Computed values

Calculations on 10^19.6 cm⁻³ Nb-doped WS2 from growth at 1050 °C and anion share 0.6 with HSE06 defect energies in mass action (remark: in holes, at the solubility limit) yield a log10 of the doping limit in cm⁻³ of 20.49.
With our DFT code (r²SCAN), we obtain for gallium-doped germanium grown at 720 °C with a dopant concentration of 10^20.11 cm⁻³ (remark: in holes, at the solubility limit) a log10 of the doping limit in cm⁻³ of 20.83.
With HSE (33% exact exchange) defect energies in mass action, we obtain for 10^19.36 cm⁻³ Na-doped SnSe from growth at 500 °C and anion share 1 (remark: in holes, at the solubility limit) a log10 of the doping limit in cm⁻³ of 19.62.
Calculations on the 4H polytype of SiC containing 10^18.5 Al dopant atoms/cm³ after growth at 1900 °C with anion share 1 with VASP (PBEsol with hybrid band edges) (remark: in holes, at the solubility limit) yield a log10 of the doping limit in cm⁻³ of 17.52.